{"compound": "MgO (magnesium oxide)", "system": "H interstitial, spin-1/2 center with charge 0 and near-Td symmetry", "method": "r2SCAN on HSE06 geometries", "remark": "this charge is never the stable one", "total spin population on the H atoms [electrons]": 0.49, "total spin population on the Mg atoms [electrons]": 0.03, "total spin population on the O atoms [electrons]": 0.48}